With PBEsol, we obtain for NaO2Cl in Cmcm, #63 a bulk modulus B of 22 GPa.
Calculations on GaB3N4 in Imm2, #44 (at 4 GPa) with rev-vdW-DF2 yield an electron effective mass of 0.43 mₑ.
Calculations on SrCuSCl in P4/nmm with PBEsol (remark: doubtful) yield a static dielectric constant κ of 24.
Calculations on C2H2BClF3N in P-1 (at 1.5 GPa) with rev-vdW-DF2 (remark: doubtful) yield a m_h* (harmonic average over directions) of 3.946 mₑ.